Simulation summary

crystal; space group; system; theory; remark; result
Sr2CoBiO6; I4/m; -; PBEsol; -; lowest ω_opt(Γ) (< 0 if imaginary) -61.97 cm-1
SnGeSe2; Fd-3m; -; OFR2; -; E_form -0.3 eV/atom
SnMoSe4; Imm2; -; HSE06; -; net magnetization 0.3 μ_B/atom
Ga3Sc5; P6_3/mcm; -; r2SCAN; -; density of electronic states g(E) within roughly 0.4 eV on either side of the Fermi level 0.972 states/eV per atom
Ti4MgCaO10; Amm2; +1% axial strain in the [001] direction; HSE06; -; "computed direct band gap 4.693 eV; orientationally averaged effective hole mass (harmonic average) 2.066 mₑ"
Al3Co2Cu; I4/mmm; applied [100]–[001] shear of +4.5%; HISS; -; "density of electronic states g(E) within roughly 0.4 eV on either side of the Fermi level 0.267 states/eV per atom; E_strain 10.51 meV per atom; shearing stress 6.514 GPa"
In2SeS; P-6m2; +1% equibiaxial strain in (0001); LDA; -; "E_strain 1.113 meV per atom; mean in-plane stress (negative in compression) 0.891 GPa"
AlB5N4P2; P-6m2; -; HSE06; -; computed direct band gap 1.662 eV
In2MgSiN4; I-42m; +0.8% equibiaxial strain in (001); r2SCAN; -; average volume per atom 13 Å³ per atom
AuZn2Sn; P4/mmm; on the lattice of AuZn2Ag; PBEsol; doubtful; Fermi velocity averaged over the Fermi surface 11.61 10⁵ m/s
BiRh2AsS2; P2_1; -; HSE06; -; "volumetric mass density 8.638 g/cm3; average nearest-neighbour interatomic distance 2.393 angstrom; unit cell dimension a 5.961 angstrom; b-axis length 5.965 angstrom; unit-cell edge length c 5.991 angstrom; conventional unit cell angle β 91.70 °"
Al2InScN4; P3m1; -3% axial strain in the [0001] direction; PBEsol; -; "E_strain 6.997 meV per atom; σ (uniaxial, tension positive) -5.436 GPa"
Ru2As3P; Pm; -2.4% equibiaxial strain in (001); HSE06; -; computed bandgap 0.8 eV
Ta4Au3Co; P-3m1; -; PET-OMat-S (machine-learned potential); without LO-TO splitting; highest-frequency Γ mode without LO–TO splitting 232 cm-1
C20H16Br2; P-1; -0.75% biaxial strain in the (001) plane; HSE06+D3; -; "computed direct band gap 4.362 eV; E_strain 0.104 meV per atom; mean in-plane stress (negative in compression) -0.137 GPa"
L12 Pt3Y; -; -; PET-MAD-S 1.6 (machine-learned potential); -; lowest ω_opt(Γ) (< 0 if imaginary) 109.4 cm-1